{"formula": "YScInN3", "sg": "P2/m, No. 10", "xc": "DFT-HSE06", "mean atomic volume [Å3/atom]": 13}